When the tetragonal Mo2N(001)/trigonal Ge2As2Te5(0001) interface is calculated with r²SCAN+rVV10, the shortest distance across is 2.68 Å and the interface dipole is -0.36 eV.